α-cristobalite SiO2(101) slab terminated with chlorine at 4.9 atoms/nm², reaction RuO4 → RuO4 (which only trades O with the surface, and is left with no bond to it), 1.63 nm² periodic slab, gas held at 10 Pa
functional: transition-state theory on optB88-vdW//r²SCAN+rVV10
remark: r2SCAN+rVV10 missed its lab check on sticking probabilities; a product has no bond to the surface, and might desorb; other bonds change too; with estimated vibrations
log10 of the net rate per site in s⁻¹, ignoring competing reactions (150 °C): -28.1
log10 of the net rate per site in s⁻¹, ignoring competing reactions (250 °C): -22.7
log10 of the net rate per site in s⁻¹, ignoring competing reactions (350 °C): -19.0
log10 of the net rate per site in s⁻¹, ignoring competing reactions (450 °C): -16.3